DFT results

tetragonal Ni₂LaP₂ (I4/mmm, No. 139), at the lattice parameters of CaNi₂P₂ by r2SCAN → c-axis resistivity–mean free path product 12.15 10⁻¹⁶ Ω m²
ZrTiN2 (P4/mmm), 1 + 1 superlattice by PBEsol → c-axis resistivity–mean free path product 6.246 10⁻¹⁶ Ω m²
trigonal Al₂LaGe₂ (P3̄m1, No. 164), uniaxial strain ∥ [0001]: +2% by PBEsol → c-axis resistivity–mean free path product 51.88 10⁻¹⁶ Ω m², total energy per atom referenced to zero strain 2.308 meV/atom, stress along the uniaxial loading direction (positive for tension) 1.577 GPa
Ni2B (I4/mcm) by r2SCAN+rVV10 → c-axis resistivity–mean free path product 5.870 10⁻¹⁶ Ω m²